With r²SCAN+rVV10, we obtain for spinel In₂CdS₄ a theoretical density of 4.86 g/cm3, a formation energy with respect to competing phases of -43 meV per atom and a cohesive energy of 3.52 eV/atom. Experimentally, it has a density of 5 g/cm³.

Calculations on Sr4Th8Sn3Bi4Sb5 [P63mc] with r²SCAN+rVV10 yield a theoretical density of 7.90 g/cm3, a formation energy with respect to competing phases of 81 meV per atom, a cohesive energy of 4.82 eV/atom and a total density of states (TDOS) at E_F of 0.23 per eV per atom.